Calculated properties

compound  space group  method  formation energy [eV per atom]
TaTi₅  P6̄2m  PET-OMat-S (machine-learned potential)  0.0
CuGaRh₂  Fm3̄m  r2SCAN-L  -0.4